| compound | case | functional | remark | result |
|---|---|---|---|---|
| an N dangling bond (backed by two Si and one Ga) with added H near the interface of Si3N4 on the polar faces of Al0.25Ga0.75N | 1.3 Å into the amorphous Si3N4 from interface 1, the metal face, (0001), of Al0.25Ga0.75N against Si3N4 | HSE06 | one site in one model; a lower structure may be missing; not checked against measurements | defect passivation energy with a reservoir of H₂ molecules and a mid-gap Fermi level in Al₀.₂₅Ga₀.₇₅N (negative for an exothermic reaction) -1.62 eV |
| C on Si's site with added H near the interface of SiO2 on Si0.75Ge0.25(001) strained to Si | in the Si₀.₇₅Ge₀.₂₅, 3.5 Å away from interface 1 | HSE06 | one site in one model; not checked against measurements | defect passivation energy with a reservoir of H₂ molecules and a mid-gap Fermi level in Si₀.₇₅Ge₀.₂₅ (negative for an exothermic reaction) 0.26 eV |